Calculated properties

Calculations on the vacancy–O complex (V_N–O_N) in wurtzite aluminum nitride (charge -1, spin 1/2, about Cs symmetry, nucleus: Al with 2 N at 2.01 to 2.02 Å and 1 Al at 2.61 Å, with the most spin) with r2SCAN on HSE06 geometries yield an aluminum-27 nuclear quadrupole coupling eQV_zz/h of -5.48 MHz and a N↑ − N↓ in the atom's Voronoi cell of 0.234 electrons.
With PBEsol on HSE06 geometries, we obtain for the vacancy–Si complex (V_Al–Si_Al) in alpha-alumina in R-3c (charge 0, spin 1, about C1 symmetry, nucleus: Al with 6 O at 1.82 to 2.00 Å, 1.94 Å from the atom with the most spin) an aluminum-27 nuclear quadrupole coupling eQV_zz/h of 3.43 MHz and a N↑ − N↓ in the atom's Voronoi cell of -0.003 electrons.